Simulation summary

crystal & space group & system & theory & strain normal to the (0001) plane [%] \\
\hline
GeSi5C2 & R3m & -1% biaxial strain in the (0001) plane & PBEsol & 0.380 \\